DFT results

Compound & Space group & Case & Functional & Remark & Result \\
\hline
gaseous WFCl5⁺ & - & doublet, cation of: pentachlorofluorotungsten & ωB97X-D3(BJ) & - & Hirshfeld partial charge on tungsten 0.66 e; Hirshfeld partial charge on fluorine -0.13 e; least positive Hirshfeld partial charge among the chlorine atoms 0.04 e; highest net charge on an individual chlorine atom from Hirshfeld population analysis 0.11 e; Hirshfeld spin population on the W atom 0.01; Hirshfeld spin population on the F atom 0.00 \\
a-InGaZnO4 obtained at a quenching rate of 270 K ps⁻¹ & - & Ga atom (bonded to 4 O; 3.25 Å from the defect) at an O vacancy (charge +2; the missing O was bonded to 2 In and 1 Zn; nearest metals Zn at 2.0 Å, In at 2.0 Å, In at 2.6 Å, Ga at 3.1 Å and Ga at 3.2 Å) & DFT (r2SCAN) & such values missed their lab check; a learned potential made the glass & ⁷¹Ga quadrupolar coupling constant C_Q 21.5 MHz; asymmetry parameter of the nuclear quadrupole interaction 0.69 \\
the gas-phase dissociative electron attachment e⁻ + SiH3(NH2) → SiH2(NH2)⁻ + H & - & - & CCSD(T)//ωB97X-D3(BJ) & not checked against measurements & thermodynamic threshold energy at 0 K 2.87 eV \\
dimer-reconstructed Si(100)-(2×1) surface with each dimer atom capped by one Cl & - & etch step Cl2(g) → Cl (held as an anion, near the surface but with no covalent bond to it) + Cl (on the site's own Si and its neighbour Si), with the surface's Si-Si (the named bond) parted (the first reaction of Cl2 near the Si-Si dimer bond of (*Ge)(*Si)(*SiCl)SiCl; Ge in place of one of the site's Si neighbours), 1.18 nm² cell & r2SCAN+rVV10 & - & r‡(Cl-Cl), bond cleaved in the reaction 2.11 Å; lower bound for the TS imaginary mode (magnitude) 87 1/cm \\
amorphous SiO2 with 4.1×10¹⁴ OH/cm² & - & reaction O-H* + HfCp2Cl2 → O-Hf(C5H5)Cl2* + CpH (HfCp2Cl2 = dichlorobis(cyclopentadienyl)hafnium) at a full inhibitor layer of acetic acid (bound by AcOH + OH* → C2H3O2* + H2O; 3.4 per nm²), 1.45 nm² cell, gas at 10 Pa & transition-state theory on HSE06-D3(BJ)//r2SCAN+rVV10 & not checked against measurements; a spectator ligand has slipped on or left its metal; one patch of a glass that a learned potential made; the slab has a lower form; with estimated vibrations & log10(r_net / s⁻¹) per site at 150 °C, competing reactions neglected -35.0; log10(r_net / s⁻¹) per site at 250 °C, competing reactions neglected -28.9; log10(r_net / s⁻¹) per site at 350 °C, competing reactions neglected -24.8 \\
ZrCo3B2 & #191 & - & DFT (r2SCAN) & not checked against measurements; the lattice has imaginary phonons at 295 K in one or more functionals & PDOS_Zr-s(EF)/ΣPDOS(EF) 1 %; Zr d contribution to the projected density of states at the Fermi level 25 %; PDOS_Co-s(EF)/ΣPDOS(EF) 2 %; Co p-state weight in the summed PDOS at EF 2 %; Co d contribution to the projected density of states at the Fermi level 59 %; PDOS_B-s(EF)/ΣPDOS(EF) 1 % \\
GaMe3 adsorbed on Ru(0001), with a quarter layer of O in hcp hollows (2×2) & - & coverage 0.99 per nm², intact & vdW-DF2 & not checked against measurements; at best metastable, as a reacted form is lower in r2SCAN+rVV10 & adsorption energy, negative when adsorption is favourable -0.79 eV \\
substitutional N on the O site in amorphous In-Ga-O (In:Ga = 2:1) & - & at an O site originally bonded to Ga at 1.81 Å, In at 2.14 Å, In at 2.28 Å & DFT (r2SCAN) & a learned potential made the glass; not checked against measurements, and a related check on crystals missed; a single hole may be bound too weakly; one site in one model & E_CBM - E(0/+) 0.94 eV; E_CBM - E(-/0) 0.04 eV; E(0/+) - E_VBM 0.70 eV; E(-/0) - E_VBM 1.60 eV \\